DFT results

Calculations on the (0 1 0) facet of orthorhombic LaAuZn2Si [Imm2] (12.7 Å thick film) with r²SCAN+SOC yield a work function Φ of 3.73 eV. With GGA-PBEsol, we obtain for the (100) surface of Sc5Al3 [I4/mmm] (6.5 Å film) a work function Φ of 3.46 eV. Calculations on the (1 0 0) facet of monoclinic SrZn2Sn2 [P21/m] (4.7 Å thick film) with HSE yield a work function Φ of 3.79 eV. With GGA-PBEsol, we obtain for antimony substituting for selenium (SbSe) (site 4 of 6) in a sheet of Hf4ZrS4Se6 (16.7% Sb-doped) (remark: doubtful) a work function Φ of 5.40 eV. Calculations on the (0 1 0) facet of orthorhombic BaCo2Ga5 [Immm] (17.2 Å thick film) with HSE yield a work function Φ of 3.61 eV. Calculations on the (100) surface of VPd2 [Immm] (9.4 Å film) with HSE yield a work function Φ of 4.23 eV. Calculations on a (11-20) slab of LaY4Al2 (thickness ≈ 8 Å, indices referred to the ordered cell, In substituted for the outermost Al) with GGA-PBEsol yield a work function Φ of 3.43 eV. With GGA-PBEsol, we obtain for the (100) surface of Pd2PtGe2 [Cmc21] (3.8 Å film) a work function Φ of 4.81 eV. Calculations on the (1 1 0) facet of tetragonal MgTaIr2 [P4/mmm] (6.3 Å thick film) with LDA yield a work function Φ of 4.56 eV. Calculations on the (0 1 0) facet of orthorhombic Ba3Ge4 [Immm] (5.0 Å thick film) with HSE yield a work function Φ of 2.43 eV. With LDA, we obtain for the (1 0 0) facet of orthorhombic TiWSi [Pnma] (10.0 Å thick film) a work function Φ of 3.05 eV. Calculations on the (11-20) surface of Ti4AlSiC2 [P-6m2] (7.6 Å film) with r²SCAN yield a work function Φ of 3.26 eV. With HSE, we obtain for the (100) surface of Sc2ZrO [Cmmm] (4.8 Å film) a work function Φ of 3.44 eV. Calculations on the (10-10) facet of hexagonal Hf3PtCu2Zn3 [P-62m] (5.9 Å thick film) with r²SCAN+SOC yield a work function Φ of 3.74 eV. With SG4, we obtain for the (10-10) facet of hexagonal HfNiGa [P-62m] (11.8 Å thick film) a work function Φ of 3.94 eV. Calculations on a (100) slab of chromium diphosphide (thickness of about 7 Å, with substitution of the outermost Cr by W) with BEEF-vdW yield a work function Φ of 4.81 eV.